Compound	System	Theory	Remark	⁷¹Ga quadrupole coupling C_Q (eQV_zz/h) [MHz]
amorphous In-Ga-Zn oxide (In:Ga:Zn = 1:3:2)	Ga atom (bonded to 4 O at 1.82 to 1.93 Å), defect-free, quenched sample 5	HSE06 on r2SCAN geometries	such values missed their lab check; a learned potential made the glass	-20.6